Calculated properties

According to r2SCAN, the Y-Au-Zn compound YAu4Zn3 in R-3m has a B0 of 110 GPa.
At the r2SCAN level, the Mn-Pd-Pt compound MnPd4Pt in Cmmm shows a lightness in the CIE L*a*b* color space of 83, an a* (CIELAB colour) of 4, a CIE b* of 0.00 and a C* of 4.